With r2SCAN meta-GGA, we obtain for SiGe with a Si0.9P0.1O2.05 overlayer (remark: a learned potential made the glass; this method failed its lab check) an insulator mass density ρ of 2.261 g/cc and a gate dielectric optical permittivity ε_opt of 2.149.
Calculations on 4H-SiC with a Ga0.8Si0.2O0.97N0.42 overlayer with r2SCAN meta-GGA (remark: a learned potential made the glass) yield an insulator mass density ρ of 4.280 g/cc and a gate dielectric optical permittivity ε_opt of 3.528.
With r2SCAN meta-GGA, we obtain for 3C-SiC with a GaYO3 overlayer (remark: a learned potential made the glass; this method failed its lab check) an insulator mass density ρ of 4.961 g/cc and a gate dielectric optical permittivity ε_opt of 3.523.
Calculations on 4H-SiC with a Si0.7Zn0.3O1.7 overlayer with r2SCAN meta-GGA (remark: a learned potential made the glass) yield an insulator mass density ρ of 2.815 g/cc and a gate dielectric optical permittivity ε_opt of 2.365.
Calculations on GaN with an AlBO3 overlayer with r2SCAN meta-GGA (remark: a learned potential made the glass) yield an insulator mass density ρ of 2.265 g/cc and a gate dielectric optical permittivity ε_opt of 2.307.
Calculations on GaN with a Sc0.6Ga0.4O1.5 overlayer with r2SCAN meta-GGA (remark: a learned potential made the glass) yield an insulator mass density ρ of 4.080 g/cc and a gate dielectric optical permittivity ε_opt of 3.762.
With r2SCAN meta-GGA, we obtain for amorphous Y0.6Ho0.4O1.5 on 4H-SiC (remark: a learned potential made the glass) an insulator mass density ρ of 6.425 g/cc and a gate dielectric optical permittivity ε_opt of 3.815.
Calculations on GaN with a Zr0.8Si0.2O1.71N0.19 overlayer with r2SCAN meta-GGA (remark: a learned potential made the glass) yield an insulator mass density ρ of 4.679 g/cc and a gate dielectric optical permittivity ε_opt of 4.270.